Calculated properties

crystal & space group & case & theory & remark & result \\
\hline
fourth transition state in the aqueous cleavage of the Si-N bond of Si(NH2)3-NHSiH3 (a cluster model of silicon nitride) by HF with H3PO4 & - & 3 further explicit waters, etchant at 1 mol/L, its parts already together, associative path; at this point: H transfer & B3LYP-D4/C-PCM & - & modulus of the imaginary frequency ω_i 863 cm⁻¹ \\
amorphous Ga-Zn oxide (Ga:Zn = 5:1) & - & O atom (bonded to 2 Ga and 1 Zn; 3.27 Å from the defect) at an O vacancy holding two H (charge 0; as two H on metals; the missing O was bonded to 3 Ga; nearest metals Ga at 1.7 Å, Ga at 1.9 Å, Ga at 2.1 Å, Zn at 2.9 Å and Ga at 3.0 Å) & r2SCAN meta-GGA & not checked against measurements; a learned potential made the glass; with the core hole its sign may differ & initial-state O 1s core-level binding energy shift relative to the O average in the defect-free film 0.34 eV; O 1s BE shift (initial state only, same atom, defective minus pristine) -0.11 eV \\
near-interface nitrogen vacancy in a-Al2O3/a-Si3N4 & - & z = 5.2 Å into a-Si3N4 (z = 0 at interface 2), bonding neighbors: 3 Si & TASK & one site in one model; a metastable level in HSE06; the same calculation in HSE06 missed its lab check & trap energy E_T − E_V for the +1/0 transition, with respect to the a-Si3N4 valence band 2.28 eV; trap energy E_T − E_V for the 0/-1 transition, with respect to the a-Si3N4 valence band 1.58 eV; trap energy E_T − E_V for the -1/-2 transition, with respect to the a-Si3N4 valence band 2.86 eV \\
Ti on Si's site with added H near the interface of nitrided SiO2 on the polar faces of 4H-SiC & - & 3.1 Å into the 4H-SiC from interface 1, the Si face, (0001), of 4H-SiC against nitrided SiO2 & HSE06 hybrid DFT & one site in one model; its depth differs with its charge; this method missed its lab check & isotropic HFCC (47Ti) of the atom with the largest spin population, charge state -2 22.7 MHz \\
O vacancy with added F near the interface of SiO2 on relaxed Si0.5Ge0.5(001) & - & at a depth of 0.0 Å in amorphous SiO2 from interface 1 & HISS & one site in one model; a metastable level in HSE06; its depth differs with its charge; the same calculation in HSE06 missed its lab check & ε(+1/0) − E_VBM, Si0.5Ge0.5 0.70 eV; ε(0/-1) − E_VBM, Si0.5Ge0.5 0.79 eV \\
SiO2 on GaN(1-100) & - & O atom (bonded to 2 Si at 1.62 Å with an angle of 142°; 4.8 Å from the defect's centre; 4.1 Å into the amorphous SiO2 from the interface) at an O vacancy (charge 0; 5.5 Å into the amorphous SiO2 from the interface) in a stack & r2SCAN ΔSCF on HSE06 geometries & atoms' shifts narrowly missed their lab check; one small model of the interface & O 1s XPS peak shift toward higher binding energy from the average position inside the amorphous SiO2 before the defect is introduced -0.03 eV \\
vapor-phase conversion of RhCl(PF3) into RhH(SiCl3)Cl(PF3) via SiHCl3 oxidative addition & - & - & CCSD(T)//ωB97X-D3(BJ) & the same calculation in ωB97M-V missed its lab check on transition metals' reaction enthalpies & heat of reaction ΔH at 298 K -201.2 kJ/mol \\
quartz (SiO2) & P3_221 & oxygen–zirconium complex (O_i–Zr_Si), q = -1, S = 1/2, approximately C1 symmetry & r2SCAN on HSE06 geometries & - & total spin population on the O atoms 1.03 electrons; total spin population on the Si atoms -0.01 electrons; total spin population on the Zr atoms -0.02 electrons \\
fully H-passivated, C-terminated 4H-SiC(000-1), one H per top C & - & recoil ejection of Si from the surface, outward normal impulse on the silicon atom, bound to the surface via 4 carbon neighbors and recessed 1.70 Å from the highest atom, recoil energy 17.81 eV, one trajectory in a 0.98 nm² cell at 0 K & r2SCAN molecular dynamics & - & PE gain (t = 4.98 fs) 2.21 eV; PE gain (t = 10.49 fs) 4.26 eV; PE gain (t = 15.54 fs) 5.18 eV; PE gain (t = 22.23 fs) 8.30 eV; PE gain (t = 30.23 fs) 10.76 eV; PE gain (t = 39.55 fs) 13.62 eV \\
bare AlN(10-10) surface & - & surface N atom (bonded to 3 Al, and to Pt of the adsorbate; 0.1 Å above the adsorbate-free surface's top heavy atom; one of 2 alike) beside adsorbed Pt(MeCp)Me3 (with a ligand detached from its metal), areal coverage of 1.08 per square nanometer & r2SCAN ΔSCF on r2SCAN+rVV10 geometries & its lab check passed, but had no case like this; partly dissociated, with a bond stretched by over 18% & XPS chemical shift of N 1s from the substrate component -0.26 eV; initial-state part of BE(N 1s) − BE(substrate N 1s) 0.04 eV; core-hole screening contribution to the N 1s BE shift relative to the substrate signal -0.30 eV \\
AlAs (F-43m) with Ge on 6.25% of the As sites (1.4×10²¹ cm⁻³) & - & periodic array of neutral dopants, at the undoped r2SCAN lattice, no spin-orbit coupling & LAK on r2SCAN geometries & not checked against measurements & energy difference between the valence band edge and the Fermi level (E_v − E_F) 0.175 eV; E_C − E_F 2.121 eV \\
gaseous AlHCl & - & name: chlorohydridoaluminium & binary-encounter-Bethe (BEB) theory on G0W0 levels//ωB97X-D3(BJ) & this method missed its lab check & peak value of the total electron ionisation cross-section Q_ion 7.41 Å² \\